DFT results

| Crystal | Space group | Case | Method | Remark | Result |
|---|---|---|---|---|---|
| C10H7Sb3 | P-1, no. 2 | - | rVV10 | - | G_VRH 2.68 GPa; isotropic Young's modulus in the Voigt–Reuss–Hill (VRH) scheme 7.42 GPa; VRH Poisson's ratio 0.383 |
| Cr3VAl4 | P4/mmm, no. 123 | - | PET-OMat-S (machine-learned potential) | - | G_VRH 61.51 GPa; isotropic Young's modulus in the Voigt–Reuss–Hill (VRH) scheme 155.6 GPa; elastic tensor component C11 154.6 GPa; elastic tensor component C12 77.26 GPa; elastic tensor component C13 97.97 GPa; elastic tensor component C33 137.6 GPa |
| Ag2CuSbTe4 | I-42m | - | MACE-MPA-0 (machine-learned potential) | - | G_VRH 7.57 GPa; isotropic Young's modulus in the Voigt–Reuss–Hill (VRH) scheme 21.27 GPa; elastic tensor component C11 41.53 GPa; elastic tensor component C12 33.25 GPa; elastic tensor component C13 35.05 GPa; elastic tensor component C33 47.49 GPa |
| RbBe4As3 | P4/mmm | - | r2SCAN | - | G_VRH 35.45 GPa; isotropic Young's modulus in the Voigt–Reuss–Hill (VRH) scheme 85.90 GPa; elastic tensor component C11 141.7 GPa; elastic tensor component C12 6.90 GPa; elastic tensor component C13 21.06 GPa |
| Mn4Pd3Ni | I4/mmm | - | MACE-MPA-0 (machine-learned potential) | doubtful: it relaxed to a cell whose proportions differ from the given one's by over 8% | G_VRH 48.10 GPa; isotropic Young's modulus in the Voigt–Reuss–Hill (VRH) scheme 130.7 GPa; elastic tensor component C11 250.2 GPa; elastic tensor component C12 68.76 GPa; elastic tensor component C13 142.6 GPa; elastic tensor component C33 176.1 GPa |
| BaPt2Si | P63/mmc, no. 194 | - | MACE-MPA-0 (machine-learned potential) | - | G_VRH 28.95 GPa; isotropic Young's modulus in the Voigt–Reuss–Hill (VRH) scheme 77.34 GPa; elastic tensor component C11 140.9 GPa; elastic tensor component C12 85.27 GPa; elastic tensor component C13 44.12 GPa; elastic tensor component C33 102.5 GPa |
| CoNi7 | I4/mmm, no. 139 | - | EAM (force field) | - | G_VRH 82.66 GPa; isotropic Young's modulus in the Voigt–Reuss–Hill (VRH) scheme 215.0 GPa; elastic tensor component C11 241.5 GPa; elastic tensor component C12 149.1 GPa; elastic tensor component C13 149.0 GPa; elastic tensor component C33 241.4 GPa |
| Cs4RbAuO2Te | P4/mmm | - | SevenNet-0 (machine-learned potential) | - | G_VRH 6.63 GPa; isotropic Young's modulus in the Voigt–Reuss–Hill (VRH) scheme 17.41 GPa; elastic tensor component C11 27.64 GPa; elastic tensor component C12 6.54 GPa; elastic tensor component C13 10.16 GPa; elastic tensor component C33 32.12 GPa |
| FeNi6 | R-3m, no. 166 | - | MACE-MPA-0 (machine-learned potential) | - | G_VRH 89.04 GPa; isotropic Young's modulus in the Voigt–Reuss–Hill (VRH) scheme 232.7 GPa; elastic tensor component C11 344.6 GPa; elastic tensor component C12 138.3 GPa; elastic tensor component C13 112.7 GPa; elastic tensor component C33 386.3 GPa |
| PdCuSn4 | P4/mmm | on the lattice of PdAgSn4 | PET-OMAD-S (machine-learned potential) | - | G_VRH 13.79 GPa; isotropic Young's modulus in the Voigt–Reuss–Hill (VRH) scheme 38.22 GPa; elastic tensor component C11 74.55 GPa; elastic tensor component C12 55.94 GPa; elastic tensor component C13 40.62 GPa; elastic tensor component C33 79.32 GPa |
| GdC2 | C2/c | - | PET-OMat-S (machine-learned potential) | - | G_VRH 44.29 GPa; isotropic Young's modulus in the Voigt–Reuss–Hill (VRH) scheme 113.7 GPa; VRH Poisson's ratio 0.284; polycrystalline longitudinal sound velocity 4.644 km/s; transverse sound velocity v_t of the polycrystalline aggregate 2.551 km/s; θ_D^el 345.3 K |
| Rb2TiCl5 | P4/mmm, no. 123 | - | SevenNet-l3i5 (machine-learned potential) | - | G_VRH 4.40 GPa; isotropic Young's modulus in the Voigt–Reuss–Hill (VRH) scheme 11.62 GPa; elastic tensor component C11 18.31 GPa; elastic tensor component C12 1.77 GPa; elastic tensor component C13 5.99 GPa; elastic tensor component C33 44.00 GPa |